TiS2 contact to single-layer SnSe
functional: r²SCAN+rVV10 with HSE06 band edges
remark: this method failed a lab check: a barrier's change between two contacts, against spectra
barrier height ΦBn: 1.54 eV
barrier height ΦBp: 0.00356 eV